Simulation summary

Ta substituting for Al at the Σ3 (112)[1-10] symmetric tilt grain boundary in CsCl-type IrAl, substituting for Al 1.3 Å from the boundary plane, one solute atom per 0.88 nm²
functional: DFT-r2SCAN
remark: not checked against measurements
impurity segregation energy with respect to a substitutional lattice site in bulk IrAl (negative if bound): -0.51 eV